[non-SCC DFTB (tight binding)] B1 SiC: ΔE relative to R3m = 894.7 meV/atom